Calculated properties

the oxidative addition reaction IrCl(CO)₃ + CH₄ → IrH(CH₃)Cl(CO)₃ in the gas phase was studied in CCSD(T)//ωB97X-D3(BJ) (remark: the same calculation in ωB97M-V missed its lab check on transition metals' reaction enthalpies), where its 298 K reaction enthalpy equals 42.1 kJ mol⁻¹. the surface reaction MoO₂I₂_ads → MoO₂I_ads + I_ads on Mo(321) with 7.2 × 10¹⁴ cm⁻² of preadsorbed CO (periodic surface cell of 1.11 square nanometres) was studied in RPBE//rev-vdW-DF2 (remark: the saddle has no imaginary mode on a rigid slab; the surface itself rearranges; the layer rearranges into a higher form than its reference, and a lower one may exist), where its transition-state energy referenced to the vapour-phase reactant equals -2.02 eV and its coverage-induced shift of the transition-state energy from its clean-surface value, both relative to the gas phase equals 2.64 eV. Within HSE06, Y on La's site next to Y on La's site in hexagonal La2O3 [P-3m1] (charge +1, spin 1/2, about Cs symmetry, nucleus: O with 1 O at 2.36 Å, 2 Y at 2.56 Å and 4 La at 2.64 to 3.08 Å, with the most spin) is found to have a N_p↑ − N_p↓ in the atom's PAW sphere of 0.508 electrons. the perovskite compound KTaO₃ ((110) film at 0% biaxial strain, space group Pm-3m, pseudocubic axes a ≤ b) was studied in LDA (remark: the same calculation in PBEsol on the r2SCAN+rVV10 structure missed its lab check), where its optical relative permittivity parallel to a equals 5.48, its ε_∞ (E ∥ b) equals 5.48 and its optical-frequency dielectric constant for E ∥ c equals 5.48. Within PBE0-D3(BJ) on r2SCAN+rVV10 geometries, one H2 molecule in Ta₃N₅ in non-crystalline form (lowest-energy site in one cell, centered 2.31 Å from the nearest atom of the pristine glass, shortest contact H–N 2.12 Å) (remark: not checked against measurements; a learned potential made the glass; for the intact gas, which may also react with the glass) is found to have an E(host + dissolved gas) − E(host) − E(free gas) of 0.17 eV. An O atom (bonded to 4 La at 2.25 to 3.15 Å; 6.3 Å from the defect's centre; 4.9 Å into the amorphous La2O3 from the other interface) at an O vacancy (charge +2; 3.5 Å into the amorphous La2O3 from the interface) in a stack of amorphous La2O3 on amorphous HfO2 was studied in PBEsol ΔSCF on HSE06 geometries (remark: atoms' shifts narrowly missed their lab check; one small model of the interface; includes a wider rearrangement of the stack), where its ΔBE(O 1s) vs. the interior mean of defect-free amorphous La₂O₃ equals -0.03 eV, its O 1s initial-state shift with respect to the average binding energy in the interior of the amorphous La₂O₃ without the defect equals 0.01 eV and its O 1s binding energy shift arising from final-state effects, relative to the average line inside the amorphous La₂O₃ in the absence of the defect equals -0.04 eV. Al(CH₃CH(CH₂)CH₃)F₂ adsorbate on NiAl(100) with Al termination was studied in rev-vdW-DF2, where its vibrational zero-point energy change accompanying adsorption equals 0 eV, its net QTAIM charge on the adsorbate equals -1.06 e, its adsorbate-induced work function change, one adsorbate per 1.0 nm² equals -0.06 eV and its largest harmonic frequency of the adsorbed species equals 3000 cm-1. A copper dopant on a gallium site (CuGa) in GaSb (defect charge of -2) was studied in r2SCAN, where its Cu-Sb bond length (4 nearest Sb atoms) equals 2.52 angstrom and its Cu–Sb stretching force constant for the 4 nearest Sb neighbors equals 4.4 eV/Å².